| compound | case | theory | remark | zero-point energy change on sublimation [kJ/mol] |
|---|---|---|---|---|
| solid C12H27S3Sb (SMILES CC(C)(C)[S][Sb]([S]C(C)(C)C)[S]C(C)(C)C) | molecular crystal, space group P63, 2 formula units per primitive cell, an ordered model of a disordered crystal | rev-vdW-DF2 | this method missed its lab check on differences between like compounds | -1.9 |
| solid La(C5HMe4)3 (C5HMe4 has SMILES Cc1c(C)c(C)[cH-]c1C) | molecular crystal, space group R-3, Z = 2 in the primitive cell, hypothetical structure based on the Ce analogue | rev-vdW-DF2 | this method missed its lab check on differences between like compounds | -3.3 |